At the PBEsol on rescaled r²SCAN geometries level, a free-standing 1.28 nm diameter [110] nanowire of TaAs in I41md (36 atoms per repeat, as Ta18As18, 300 K, current along the wire) (remark: not checked against measurements; partly reconstructed from the ideal cut; the k-mesh may miscount a channel) shows a ballistic conductance (Fermi level shifted by -0.2 eV) of 4.75 G₀, a ballistic conductance (Fermi level shifted by -0.1 eV) of 4.44 G₀, a ballistic conductance (Fermi level shifted by +0.1 eV) of 4.26 G₀ and a ballistic conductance (Fermi level shifted by +0.2 eV) of 3.55 G₀.
At the RPBE//rev-vdW-DF2 level, the elementary step MoO2(NH2)Cl2* + H* → MoO2(NH2)Cl* + HCl* on β-Mo2N(001) with mixed Mo/N termination (remark: this method puts whole depositions too far uphill) shows a reaction energy (each species adsorbed separately) of 0.87 eV.